{"compound": "InGaSSe", "space_group": "P-6m2", "method": "PBE+D3(BJ)", "effective mass of electrons [m_e]": 0.13}
{"compound": "hexagonal NiSe", "space_group": "P63/mmc", "method": "DFT-PBEsol", "D_calc [g/cm^3]": 7.747, "mean nearest-neighbour distance [Å]": 2.465, "length of lattice vector a [Å]": 3.652, "unit-cell parameter c [Å]": 5.109, "average of the 6 shortest interatomic distances from the Ni site [Å]": 2.465, "experiment": "density 7.2 g/cm³ (hexagonal, 298 K), a = 3.667, c = 5.341 Å (NiAs type)"}
{"compound": "orthorhombic lead hydride PbH4", "space_group": "Cmcm", "method": "DFT-PBE", "remark": "doubtful: it includes the strain energy of another functional's geometry", "ΔHf [eV/atom]": 0.18}
{"compound": "hexagonal molybdenum rhenium selenide MoReSe4", "space_group": "P-6m2", "method": "DFT (LDA)", "remark": "doubtful: it includes the strain energy of another functional's geometry", "ΔHf [eV/atom]": -0.42}
{"compound": "aluminum selenide AlSe", "system": "2D form, uniaxial strain εxx = -0.75%, x ∥ shortest lattice vector", "method": "PBEsol+D3(BJ)", "hole effective mass mh* harmonically averaged over directions [m_e]": 0.823, "strain-induced change in total energy [meV atom⁻¹]": 0.421, "2D uniaxial stress σ (positive in tension) [N/m]": -0.353}
{"compound": "Zn2Cd2Se3Te", "space_group": "P3m1", "method": "PBE+D3(BJ)", "hole effective mass mh* harmonically averaged over directions [m_e]": 0.221}
{"compound": "trigonal Al4PAs2Sb", "space_group": "P3m1", "method": "DFT-PBEsol", "lowest optical phonon frequency at Γ (imaginary shown as negative) [1/cm]": 44.59}
{"compound": "WC-type VC", "method": "DFT-PBEsol", "density of electronic states g(E) within roughly 0.2 eV on either side of the Fermi level [states/eV per atom]": 0.880, "average Fermi velocity [10⁵ m/s]": 2.580, "spin polarization P close to the Fermi level [%]": -10.78, "maximum local spin moment [Bohr magnetons]": 0.474}
{"compound": "rhombohedral indium gallium oxide In3GaO6", "space_group": "R32", "method": "PBE+D3(BJ)", "calculated Eg [eV]": 1.34}
{"compound": "tetragonal RuMn2Pd intermetallic", "space_group": "P4/mmm", "method": "PET-OMat-S (machine-learned potential)", "remark": "doubtful: it relaxed to a cell whose proportions differ from the given one's by over 8%", "ΔHf [eV/atom]": -0.04}
{"compound": "cubic Mg2Sn", "system": "in the Mg2Pb lattice", "method": "vdW-DF-cx", "remark": "doubtful", "density of electronic states g(E) within roughly 0.2 eV on either side of the Fermi level [states/eV per atom]": 0.070}
{"compound": "tetragonal sodium arsenide NaAs", "space_group": "P4/mmm", "method": "PBEsol+D3(BJ)", "atomic volume [Å³ per atom]": 18.5}
{"compound": "monoclinic platinum palladium selenide PtPdSe4", "space_group": "P2/m", "method": "rev-vdW-DF2", "ΔHf [eV/atom]": -0.34}
{"compound": "orthorhombic barium manganese fluoride Ba2MnF6", "space_group": "Cmce", "method": "PBE+U", "length of lattice vector a [Å]": 17.90, "cell length b [Å]": 6.104, "unit-cell parameter c [Å]": 6.101}
{"compound": "Pb5CdTe6", "space_group": "C2/m", "system": "+2% uniaxial strain along [100], other dimensions held", "method": "DFT-PBEsol", "calculated smallest direct gap [eV]": 0.954}
{"compound": "orthorhombic platinum nickel germanide PtNi3Ge4", "space_group": "Pmc2_1", "system": "+3% [100] uniaxial strain", "method": "DFT (LDA)", "atomic volume [Å³ per atom]": 13.7}